| Compound | Symmetry | Method | Shear modulus [GPa] | Young's modulus of elasticity [GPa] |
|---|---|---|---|---|
| LiSrVO4 | I-4 | r²SCAN | 31 | 81 |